Computed values

α-cristobalite SiO2(101) with 4.9 single silanols per nm², band of the antisymmetric C-H stretch of CH3 bonded to O (4 modes per cell) at the reacting site after the step O-Hf(OMe)3* → O-HfH(OMe)2* + H2C=O (earlier: Hf(OMe)4 monomer binds at O-H and loses OMe as MeOH), 1.6 nm² cell by r2SCAN+rVV10 (remark: not checked against measurements; the product may have lower forms) => infrared intensity (per cell, field normal to the surface) 33 km/mol